{"compound": "titanium-doped Hf₀.₅Zr₀.₅O₂ in the polar Pca2_1 phase, Ti on 12.5% of cation sites", "system": "(111)-oriented film, ε = +2% (biaxial), one Hf₁₄Zr₁₄Ti₄O₆₄ special quasirandom structure, monodomain, x1 along the long cell axis, x3 along P referenced to fluorite", "method": "GGA-PBEsol", "remark": "not checked against measurements", "piezoelectric constant d33,f of a clamped film (along its normal) [pm/V]": -4.49}
{"compound": "amorphous In2O3", "system": "O atom (bonded to 3 In at 2.04 to 2.11 Å) (the lower in coupling of 2 such), defect-free, quenched sample 5", "method": "r2SCAN with semicore states", "remark": "such values missed their lab check; a learned potential made the glass", "quadrupole coupling C_Q of ¹⁷O [MHz]": 4.91}
{"compound": "otherwise hydrogen-terminated Si(001)-2×1 surface", "system": "reaction SnH3* + H* → SnH2* + H2(g) (elimination from an adsorbed fragment; the group's H leaves with the other site's H) at the two atoms of one dimer (Ge-SnH3 and Ge-H), lateral cell size 2.36 nm²", "method": "rev-vdW-DF2//r2SCAN+rVV10", "remark": "not checked against measurements; the path ends above the lowest product, and the step's own rise may be far lower; the path's product lies well above the lowest", "overall barrier (largest rise from any state to a later one, desorption included) [eV]": 1.41}
{"compound": "an O vacancy with added 2 F near the interface of amorphous HfO2 on amorphous SiO2 (model 2)", "system": "0.3 Å into the amorphous HfO2 from interface 1", "method": "HISS", "remark": "one site in one model; shallow levels aren't counted", "stable charge across the gap of amorphous HfO2 [e]": 0.00}
{"compound": "Sr/Ta co-doped tetragonal Hf₀.₅Zr₀.₅O₂ (P42/nmc) with 6.25% Sr and 12.5% Ta on the cation sites", "system": "0 GPa, Hf₁₃Zr₁₃Ta₄Sr₂O₆₄ quasirandom supercell, single configuration", "method": "r²SCAN", "remark": "not checked against measurements; the tetragonal cell is distorted, and is tetragonal only on average", "shortest edge of the pseudocubic cell [Å]": 5.117, "middle edge of the pseudocubic cell [Å]": 5.133, "longest edge of the pseudocubic cell [Å]": 5.170}
{"compound": "lone Co adatom on the Au-alloyed Cu(111) surface, with Au in 25% of top-layer sites", "method": "r2SCAN+rVV10", "remark": "the added element's arrangement is assumed", "distance to the nearest Cu atom (at the easiest hop's saddle) [Å]": 2.28, "height above the clean surface's outermost atom (at the easiest hop's saddle) [Å]": 1.75, "Bader charge (at the easiest hop's saddle) [e]": 0.33, "magnitude of its Hirshfeld spin moment (at the easiest hop's saddle) [μB]": 2.13}
{"compound": "tetragonal NbAl₃", "space_group": "I4/mmm, No. 139", "system": "yttrium diffusing by the vacancy mechanism, replacing aluminum, with an aluminum-site vacancy as its partner", "method": "r²SCAN", "magnetic moment of Y (at the transition state) [μB]": 0, "relaxation volume (at the transition state) [Å³]": 15.2, "shortest Y-Al distance (at the transition state) [Å]": 2.81, "shortest Y-Nb distance (at the transition state) [Å]": 2.89}
{"compound": "H-terminated Si(100)-(2×1) (one H per dimer atom)", "system": "band of the Mo-O stretch of O bonded to Mo (one mode per cell) at the reacting site after the step Si-H* + MoOCl4 → Si-MoOCl3* + HCl, A_cell = 1.2 nm²", "method": "rev-vdW-DF2", "remark": "the product may have lower forms", "mean length of the stretching bonds [Å]": 1.680}
{"compound": "4H-SiC", "system": "hydrogen interstitial complexed with a substitutional phosphorus impurity at the carbon site (Hᵢ–P_C), at a hexagonal (h) C lattice site, total spin moment 0 μB in the +2 charge state and 1 μB in the +1 charge state, a metastable rather than ground state in the +2 charge state", "method": "HISS", "remark": "one charge is never the lowest (negative U); the pair isn't bound at some charges; such values missed their lab check", "relaxation energy (charge +2, from the geometry of charge +1) [eV]": 2.07}
{"compound": "Si₂Cl₆ decomposition (Si₂Cl₆* → 2 SiCl₃*) on Co/Si-terminated CoSi(100) predosed with 3.4 CO per nm²", "system": "lateral cell area: 1.17 nm²", "method": "optB88-vdW//rev-vdW-DF2", "remark": "the same calculation in rev-vdW-DF2 missed its lab check on clean surfaces' barriers; only an estimate, as no saddle converged", "activation barrier from the adsorbed reactant [eV]": 0.92, "energy of the transition state less that on the clean surface, both relative to the gas [eV]": 1.17}
{"compound": "HCl + GeF₃(NH₂) reaction yielding NH₃ + GeF₃Cl in water", "system": "1 M in pure H2O, no dissociation, no explicit solvent waters", "method": "LC-ωPBE-D3(BJ)/SMD//B3LYP-D4", "remark": "checked against only a few measurements", "Gibbs energy of reaction at 25 °C [kJ/mol]": -8.9}
{"compound": "the gas-phase abstraction Ru(EtCp)(dmpd) + F → Ru(CH3C(CH2)CHC(CH2)CH2)(EtCp) + HF", "system": "dmpd: 2,4-dimethylpentadienyl", "method": "r2SCAN-D4//ωB97X-D3(BJ)", "remark": "the same calculation in ωB97M-V missed its lab check on activation energies", "activation enthalpy at 298 K (from separated reactants, doublet path) [kJ/mol]": -157.3}
{"compound": "a-In–Ga–Zn–O with cation ratio In:Ga:Zn = 1:4:1", "system": "O atom (bonded to 2 Ga and 1 Zn; 2.37 Å from the defect) at interstitial H (charge -1; as a hydroxyl; nearest metals Ga at 2.4 Å, Ga at 2.6 Å, Zn at 2.7 Å, Ga at 2.8 Å and In at 3.0 Å)", "method": "HSE06 on r2SCAN geometries", "remark": "such values missed their lab check; a learned potential made the glass; it may ionize in a larger cell; metals trap two of the electrons, and in HSE06 such forms are almost never as stable as charge +1", "quadrupole coupling C_Q of ¹⁷O [MHz]": 4.74}
{"compound": "otherwise clean Ge(001)-2×1, strained by −3.0% in its plane", "system": "reaction SiH3* → SiH2* + H* (decomposition of an adsorbed fragment; the group's H moves to a surface Ge atom that is three or more bonds from its site, and its Si atom bonds to a surface Ge atom that is two bonds from its site) at the two atoms of one dimer (Ge-SiH3 and Ge-H), 2.41 nm² cell", "method": "r2SCAN+rVV10", "remark": "a state with two lone dangling bonds may have a lower, spin-polarized form", "length of the new H-Ge bond in the product [Å]": 1.54, "length of the new Si-Ge bond in the product [Å]": 2.44}
{"compound": "non-crystalline HfO₂ layer over a non-crystalline Al₂O₃ underlayer", "system": "model's 4 O atoms bonded to three Al and one Hf in the amorphous Al2O3 in a stack", "method": "PBEsol on HSE06 geometries", "remark": "atoms' shifts narrowly missed their lab check; one small model of the interface", "mean initial-state O 1s binding-energy shift (relative to the mean line inside the amorphous Al2O3) [eV]": 0.11, "lowest initial-state O 1s binding-energy shift (relative to the mean line inside the amorphous Al2O3) [eV]": -0.21, "highest initial-state O 1s binding-energy shift (relative to the mean line inside the amorphous Al2O3) [eV]": 0.46}
{"compound": "gaseous Zr(NHMe)(OMe)3", "system": "name: trimethoxo(methylamido)zirconium", "method": "G0W0@ωB97X-D3(BJ)//ωB97X-D3(BJ)", "remark": "not checked against measurements", "binding energy of occupied level 7 (counted from the highest, with levels of like energy grouped) [eV]": 13.8, "binding energy of occupied level 8 (counted from the highest, with levels of like energy grouped) [eV]": 14.5, "binding energy of occupied level 9 (counted from the highest, with levels of like energy grouped) [eV]": 14.9, "binding energy of occupied level 10 (counted from the highest, with levels of like energy grouped) [eV]": 15.1, "binding energy of occupied level 11 (counted from the highest, with levels of like energy grouped) [eV]": 15.2, "binding energy of occupied level 12 (counted from the highest, with levels of like energy grouped) [eV]": 15.2}
{"compound": "transition state for conversion of TaI₅ and HBr into TaBrI₄ and HI by homogeneous vapor-phase protonolysis", "system": "along the singlet reaction coordinate", "method": "ωB97X-D3(BJ)", "magnitude of the imaginary frequency [cm-1]": 529, "total Hirshfeld charge on the first reactant's atoms [e]": 0.02}
{"compound": "reaction Al(iPr-amd)(CH3)2* → Al(iPr-amd)(CH3)* + CH3* on Co(0001)", "system": "iPr-amd: N,N'-diisopropylacetamidinate", "method": "optB88-vdW//rev-vdW-DF2", "remark": "the same calculation in rev-vdW-DF2 missed its lab check; no saddle, as the path falls straight to the products", "energy of the proposed path's top above the adsorbed reactant [eV]": 0.42, "energy of the proposed path's top relative to the gas-phase reactant [eV]": -0.87}
{"compound": "V_O–H complex near the SiO₂/polar GaN interface", "system": "GaN(0001)/a-SiO₂, Ga face, interface 1, distance 5.8 Å into a-SiO₂", "method": "HSE", "remark": "one site in one model; one charge is only metastable; this method missed its lab check", "transition level above valence band of GaN (+1/0) [eV]": 3.55}
{"compound": "single Mg adatom at a square-microfacet (A-type) step on the Hf(0001) surface", "method": "transition-state theory on RPBE with PBEsol's prefactor", "remark": "the same calculation in r2SCAN+rVV10 missed its lab check on barriers; the slab's magnetism may be an artefact", "rate per path of hopping along the step's foot (25 °C) [s⁻¹]": 2.2e+08, "rate per path of hopping along the step's foot (100 °C) [s⁻¹]": 1.5e+09, "rate per path of hopping along the step's foot (250 °C) [s⁻¹]": 1.4e+10, "rate per path of hopping along the step's foot (400 °C) [s⁻¹]": 5e+10}
{"compound": "unsaturated As bond with As, Ga and In back-bonds, one each, near the interface of Al₂O₃ on As-terminated In₀.₅Ga₀.₅As(001)", "system": "1.4 Å into the In0.5Ga0.5As from interface 2, the lower As-terminated (001) face of In0.5Ga0.5As against Al2O3, total charge 0, reaction: among the atoms of As-Cl + H2O, a step that breaks As-Cl, Al-O, Al-O and O-H and forms As-O, O-H, O-Al, Al-Cl and Al-O", "method": "r²SCAN", "remark": "one path at one site in one model; a more direct path may be much lower; an end point may not be fully relaxed; more than one step, with one saddle converged; the path dips below its start; only H's modes are counted, with one too many at the saddle; not checked against measurements", "zero-point correction to the forward barrier (with hydrogen) [eV]": -0.103, "zero-point correction to the forward barrier (with deuterium) [eV]": -0.073, "zero-point correction to the reverse barrier (with hydrogen) [eV]": -0.083, "zero-point correction to the reverse barrier (with deuterium) [eV]": -0.059, "zero-point correction to the reaction energy (with hydrogen) [eV]": -0.020, "zero-point correction to the reaction energy (with deuterium) [eV]": -0.014}
{"compound": "rutile TiO₂", "system": "hydrogen interstitial complexed with a hydrogen interstitial (Hᵢ–Hᵢ), charge 0, spin 1, about C1 symmetry, nucleus: Ti with 6 O at 1.99 to 2.04 Å, 7.49 Å from the atom with the most spin", "method": "HSE", "remark": "not checked against measurements", "quadrupole coupling eQVzz/h of ⁴⁷Ti [MHz]": 30.5, "field-gradient asymmetry η": 0.10}
{"compound": "the gas-phase protolysis NbCp(CO)4 + N2H4 → Nb(NH2NH)(CO)4 + CpH", "method": "ωB97M-V//ωB97X-D3(BJ)", "remark": "this method missed its lab check on activation energies; the saddle lies below the separated products", "activation enthalpy at 298 K (from separated reactants, singlet path) [kJ/mol]": 140.2}
{"compound": "F⁻-mediated splitting of SiF₃-NHCH₃ (SiCN model cluster) at its Si–N bond under aqueous conditions", "system": "microsolvated by 3 extra waters, 1 mol/L etchant, associative route", "method": "ωB97M-V/C-PCM//B3LYP-D4", "remark": "this method missed its lab check; no saddle was found, so a constrained structure stands in for it", "Gibbs energy of the first transition state relative to the separated reactants (Si-F forms, 25 °C) [kJ/mol]": 30.9}
{"compound": "GaAs", "system": "substitutional tellurium impurity at the arsenic site complexed with arsenic on the gallium site (TeAs–AsGa), charge 0, spin 1/2, about C3v symmetry, nucleus: As with 3 As at 2.51 Å, part of the defect and with the most spin", "method": "r2SCAN on HSE06 geometries", "remark": "the isotropic part lacks core polarization; in a test radical the isotropic part was over 25% off the all-electron value", "isotropic ⁷⁵As hyperfine coupling a [MHz]": 1014, "axial ⁷⁵As hyperfine coupling b (A∥ = a + 2b) [MHz]": 128}
{"compound": "Ru(0001) with a (2×2) O adlayer at quarter-monolayer coverage in hcp hollows", "system": "band of the rock of CH3 bonded to O (2 modes per cell) at the reacting site after the step MeOH → OMe* + H* (MeOH dissociates at a bond to H), A_cell = 1.0 nm²", "method": "r2SCAN+rVV10", "remark": "such values missed their lab check in r2SCAN+rVV10; the product may have lower forms", "harmonic wavenumber (intensity-weighted mean) [cm-1]": 1150, "harmonic wavenumber with D in place of H [cm-1]": 897}
{"compound": "initially bare W(110), after adsorbing 14.2 N per nm²", "system": "reaction NH3(g) → N(surface) + 3/2 H2(g), 0.85 nm² cell", "method": "RPBE//r2SCAN+rVV10", "remark": "r2SCAN+rVV10 missed its lab check; a rebuilt layer, which a real surface needn't reach", "mean reaction energy (from zero up to this coverage) [eV]": -0.12}
{"compound": "hydrogenated amorphous silicon, with 10% H (modelled as H12Si108)", "system": "one Xe atom, at one cell's bottleneck, centred 1.38 Å from the nearest atom of the undisturbed glass, closest contact Xe to Si 2.67 Å", "method": "rev-vdW-DF2 on r2SCAN+rVV10 geometries", "remark": "not checked against measurements; a learned potential made the glass; bonds of the glass change; what the saddle joins is unconfirmed; the barrier is only a lower bound for its path; another electronic state may be lower; a lower path may be missing", "barrier to permeation (highest point of the easiest path through the glass, relative to the free gas) [eV]": 5.92, "barrier to diffusion (highest point of the easiest path through the glass, relative to the lowest site) [eV]": 5.55}
{"compound": "the third intermediate in the aqueous cleavage of the Si-N bond of Si(OSiH3)(NH2)2-NHSiH3 (a cluster model of silicon oxynitride) by HF2⁻ with NH4⁺", "system": "3 further explicit waters, etchant at 1 mol/L, its parts already together, associative path; at this point: adduct", "method": "B3LYP-D4/C-PCM", "Si-N distance (bond to the leaving group) [Å]": 1.804}
{"compound": "wurtzite GaN with Mg on 16.7% of the cation sites and Hf on 16.7% of the cation sites", "system": "(0001) film at 0% biaxial strain, one quasi-random Ga32Mg8Hf8N48 cell, single domain", "method": "DFT-LDA", "remark": "not checked against measurements", "piezoelectric constant e33 [C/m²]": 1.72, "piezoelectric constant e31 [C/m²]": -0.54, "piezoelectric constant e15 [C/m²]": -0.30, "piezoelectric constant e31,f of a clamped film [C/m²]": -1.34}
{"compound": "1,3-cyclohexadiene molecule adsorbed on the (111) surface of platinum", "system": "chd: 1,3-cyclohexadiene", "method": "rev-vdW-DF2", "shortest bond from adsorbate C to surface Pt [Å]": 2.11, "longest C-C bond length within the adsorbate [Å]": 1.53}
{"compound": "a-In–Ga–Zn–O with cation ratio In:Ga:Zn = 4:1:1", "system": "In atom (bonded to 5 O; 3.02 Å from the defect) at interstitial H (charge +1; as a hydroxyl; nearest metals Ga at 2.7 Å, In at 2.7 Å, In at 2.8 Å, In at 2.9 Å and In at 3.0 Å)", "method": "r²SCAN", "remark": "such values missed their lab check, which had only other elements; a learned potential made the glass; includes a lasting rearrangement of the glass", "quadrupole coupling C_Q of ¹¹⁵In [MHz]": 222, "field-gradient asymmetry η": 0.74}